Simulation summary

wurtzite ZnO with Na on 4.17% of the cation sites and Sc on 4.17% of the cation sites, stress-free, one quasi-random Zn44Na2Sc2O48 cell
functional: DFT (LDA)
remark: not checked against measurements
piezoelectrically stiffened longitudinal sound velocity along the c axis: 6.38 km/s

oxygen vacancy in amorphous indium–zinc oxide (In:Zn atomic ratio 1:3), 153-atom model no. 5
functional: HISS + transition-state theory with r²SCAN prefactors
remark: a learned potential made the glass; not checked against measurements
base-10 logarithm of the defect diffusivity in cm²/s at 100 °C in the +2 charge state: -22.4
base-10 logarithm of the defect diffusivity in cm²/s at 200 °C in the +2 charge state: -17.3
base-10 logarithm of the defect diffusivity in cm²/s at 300 °C in the +2 charge state: -14.0
base-10 logarithm of the defect diffusivity in cm²/s at 400 °C in the +2 charge state: -11.6

reaction Mo(PhMe)2* → Mo(cyclo[C(CH2)CHCHCHCHCH])(PhMe)* + H* on Mo(110)
functional: harmonic transition-state theory on rev-vdW-DF2
remark: this method missed its lab check on barriers
decadic logarithm of the forward rate coefficient in s⁻¹ at 200 °C: 9.7
decadic logarithm of the forward rate coefficient in s⁻¹ at 300 °C: 10.3
decadic logarithm of the forward rate coefficient in s⁻¹ at 400 °C: 10.8
log10(k_rev/s⁻¹) at 300 °C, per site at unit coverages: -21.1
log10 γ at 300 °C, γ = reaction probability per gas-surface collision: 0.0

diamond-cubic Ge, substitutional Se dopant (SeGe), spin-polarized, total moment 1 μB at charge state +1 and 0 μB at charge state 0
functional: hybrid DFT (HSE06)
remark: such barriers missed their lab check, and real ones can be far lower
electron capture barrier from Marcus theory (initial charge state +1): 0.86 eV

Ia-3 In2O3 containing 1.9×10²¹ Sb atoms/cm³ in place of 6.25% of the In atoms, ordered array of neutral impurities, 6 nearest-neighbor O, pure host's r2SCAN lattice, spin-orbit coupling neglected
functional: HSE06 on r²SCAN geometries
remark: not checked against measurements; one dopant per cell can't show mixed charge states
free carriers per dopant in the host bands: 0.00

ZnO (wurtzite), Li content 25% and B content 25% of cation sites, fully relaxed, single Zn24Li12B12O48 SQS
functional: hybrid DFT (HSE06)
remark: the same calculation in r2SCAN+rVV10 missed its lab check
basal-plane high-frequency permittivity ε∞,11, 3 ∥ c: 3.11
high-frequency dielectric constant parallel to the c axis: 3.13

RuAl [Pm-3m], in compression along [110], other stresses relaxed
functional: DFT (r2SCAN)
remark: run without spin, though a magnetic state lies lower at the highest stress
separation r(Ru–Ru) of the neighboring atoms pulled apart most under compression to 10% strain: 3.143 Å

amorphous In-Ga-Zn-O (In:Ga:Zn = 4:1:1), O atom (bonded to 2 In, 1 Ga and 1 Zn; 2.45 Å from the defect) at interstitial H (charge -1; as H on metal; nearest metals Zn at 1.8 Å, In at 1.8 Å, In at 2.8 Å, Ga at 2.9 Å and In at 3.0 Å)
functional: LAK on r²SCAN geometries
remark: such values missed their lab check; a learned potential made the glass; usually not the lowest form at this charge
¹⁷O quadrupole coupling C_Q (eQV_zz/h): 2.06 MHz

thermal ALD of TiAl on Al-terminated γ-TiAl(110) from TiI4, then Al(C2H5)3, doses: 10 Pa for 2 s then 100 Pa for 10 s, with 5 s purges
functional: a mean-field microkinetic model on r²SCAN+rVV10//rev-vdW-DF2 (worse than guessing on published processes)
remark: this model missed its lab check; saturation is unsure, as dense layers rebuild the surface; the slab's lower magnetic state isn't used; self-limited growth, off the film's composition, with solid TiC favoured
net growth per cycle of aluminum at a deposition temperature of 300 °C: 0.33 atoms/nm²
net growth per cycle of titanium at a deposition temperature of 300 °C: 0.16 atoms/nm²

zinc-blende InSb, W incorporated on the In sublattice (WIn)
functional: hybrid DFT (HSE06)
remark: a further charge may be stable; this method missed its lab check
highest thermodynamically stable charge state: 1 e
minimum stable charge state: 0.00 e

amorphous In-Ga-Zn-O (In:Ga:Zn = 3:1:2), O atom (neighbours Ga at 1.93 Å (which has 5 O), In at 2.13 Å (6 O), In at 2.16 Å (6 O), Zn at 2.31 Å (5 O)), defect-free quenched configuration #1
functional: LAK ΔSCF on r²SCAN geometries
remark: not checked against measurements; a learned potential made the glass
O 1s XPS binding energy shift vs. the mean over O atoms in the defect-free film: 0.01 eV

amorphous In-Ga-Zn oxide (In:Ga:Zn = 2:1:3), Zn atom (bonded to 4 O; 2.38 Å from the defect) at interstitial H (charge +1; as a hydroxyl; nearest metals Zn at 2.3 Å, Zn at 2.4 Å, Ga at 2.5 Å, In at 2.9 Å and In at 2.9 Å)
functional: LAK on r²SCAN geometries
remark: such values missed their lab check; a learned potential made the glass
C_Q(⁶⁷Zn): 28.6 MHz

amorphous In-Ga-Zn oxide (In:Ga:Zn = 3:1:1), O atom (neighbours In at 2.10 Å (which has 4 O), In at 2.24 Å (6 O), In at 2.42 Å (6 O), In at 2.50 Å (6 O); 3.35 Å from the defect) at an O vacancy (charge +1; the missing O was bonded to 4 In; nearest metals In at 2.1 Å, In at 2.2 Å, In at 2.6 Å, In at 2.6 Å and In at 3.7 Å)
functional: DFT (r2SCAN)
remark: not checked against measurements; a learned potential made the glass; it may ionize in a larger cell; this form is never the stable one in HSE06
contact hyperfine parameter for O-17: -38.6 MHz
smallest-magnitude principal value of the ¹⁷O hyperfine tensor: -29.2 MHz
intermediate-magnitude ¹⁷O A-tensor principal component: -29.3 MHz
¹⁷O hyperfine coupling Azz (largest-magnitude principal value): -57.1 MHz

reaction CH3CF=CH2(g) + e⁻ → CH3CCH2(g) + F⁻(g), parent molecule: 2-fluoropropene
functional: CCSD(T)//ωB97X-D3(BJ)
remark: not checked against measurements
thermochemical reaction threshold ΔE(0 K): 1.96 eV

SiH4 adsorbed on hydroxylated α-Al2O3(1-102), with 4.1 terminal OH and 4.1 bridging OH per nm², coverage 0.82 per nm², intact
functional: r²SCAN+rVV10
surface deformation energy: 0.12 eV
ΔE_def of the adsorbate: 0.02 eV
adsorbate-surface interaction energy E_int at the adsorbed geometry: -0.68 eV
Ec^nl contribution to E_ads: -0.21 eV
ΔZPE of adsorption: 0.09 eV
ω_max of the adsorbate (harmonic): 2269 cm^-1

the reaction NH2N* → NH2* + N* on Cu(111)
functional: harmonic transition-state theory on RPBE//rev-vdW-DF2
decadic logarithm of the forward rate coefficient in s⁻¹ at 200 °C: -1.5
decadic logarithm of the forward rate coefficient in s⁻¹ at 300 °C: 0.9
decadic logarithm of the forward rate coefficient in s⁻¹ at 400 °C: 2.7
log10(k_rev/s⁻¹) at 300 °C, per site at unit coverages: 3.3

Ru(0001) slab with an ordered (2×2) overlayer of O adatoms in threefold hcp positions (¼ monolayer), surface Ru atom (bonded to 9 Ru, and to Xe of the adsorbate; 1.2 Å below the adsorbate-free surface's top heavy atom) beside reacted XeF2 (split into Xe (on Ru) and 2 × F (on Ru)), adsorbate coverage of 0.99 per nm²
functional: PBEsol ΔSCF on r²SCAN+rVV10 geometries
remark: its lab check passed, but had no case like this; other products may be lower
binding energy of the Ru 3d5/2 photoemission line (zero at the Fermi level, calibrated using one measured line): 279.62 eV
Ru 3d5/2 core-level shift with respect to the substrate line: -0.37 eV

dissociative ionization of gaseous Ga(OAc)2 to Ga(OAc)⁺ + OAc + 2e⁻ by electron impact
functional: PBE0-D3(BJ)//ωB97X-D3(BJ)
remark: not checked against measurements
thermochemical reaction threshold ΔE(0 K): 11.05 eV

ZrO2:Zn (Pca2₁, 3.12% cation-site substitution, 1.56% of O sites vacant for charge balance), one Zr31ZnO63 quasi-random supercell as a single-domain (111) film, equibiaxial strain of 0%, Voigt axes set with 1 on the long axis and 3 on the polarization vector counted from the fluorite structure
functional: DFT-PBEsol
remark: not checked against measurements
d33,f (clamped film, out-of-plane): -2.04 pm/V

HF on (111)-oriented diamond with a single hydrogen atom bonded to every surface carbon, intact molecule, surface coverage 1.14 nm^-2
functional: r²SCAN+rVV10
remark: not checked against measurements
electronic adsorption energy ΔE_ads, exothermic negative: -0.13 eV

aqueous-phase reaction of HF, aided by H3O⁺, with the silicon nitride model compound SiF3-N(SiH3)2 to break the Si–N bond, with 3 extra water molecules treated explicitly, 1 mol L⁻¹ preassembled etchant, via an associative pathway
functional: LC-ωPBE-D3(BJ)/SMD//B3LYP-D4
remark: this method missed its lab check
ΔGRC relative to isolated reactants (T = 25 °C): 35.6 kJ mol⁻¹
Gibbs energy of activation for TS1 measured from the separated reactants (Si-F formation and H transfer, 25 °C): 50.5 kJ mol⁻¹
relative Gibbs energy of intermediate 1 (adduct, 25 °C, separated reactants = 0): 38.4 kJ mol⁻¹
TS2 free energy referenced to the free reactants (H-transfer step, T = 25 °C): 39.1 kJ mol⁻¹
ΔG(separated reactants → adduct Int2) at 25 °C: 2.4 kJ mol⁻¹
Gibbs free energy of TS3 (Si-N bond cleavage) relative to the separated reactants at 25 °C: 20.2 kJ mol⁻¹

wurtzite-type AlN with yttrium substituted on 16.7% of the cation sites, (0001) film, -3% epitaxial strain, one Al40Y8N48 SQS supercell, single-domain state
functional: DFT (r2SCAN)
remark: not checked against measurements
piezoelectric constant e33: 1.11 C m⁻²
piezoelectric constant e31: -0.83 C m⁻²
piezoelectric constant e15: -0.64 C m⁻²
clamped-film piezoelectric coefficient e31,f: -1.22 C m⁻²

cyclo-CH(O)CHCHCHCH adsorbed on Ir(111)
functional: rev-vdW-DF2
remark: this method missed its lab check
reaction energy to form it from the gases H2O, CH4 and H2: 4.54 eV

L12 Al3Sc, Ru incorporated on the Al sublattice (RuAl)
functional: DFT (r2SCAN)
remark: not checked against measurements
V_rel: -2.6 Å3
(dE_f/dε_∥)_min over orientations, (001) biaxial strain, tension positive: 21 meV/%
maximum dE_f/dε over defect orientations for biaxial tensile strain in the (001) plane: 26 meV/%
strain derivative of the defect formation energy for uniaxial stress along [100] (tensile strain positive), minimum over defect orientations: 9 meV/%
dE_f/dε for uniaxial stress ∥ [100] (ε > 0 in tension, max. over orientations): 13 meV/%